Formula & Space group & Case & Theory & Net moment [μB per atom] \\
\hline
MgMnZnN₃ & Cc, No. 9 & biaxial ε∥ = -2.4%, (100) plane & PBE & 0.3 \\
Fe7W & Im-3m & - & r²SCAN & 1.9 \\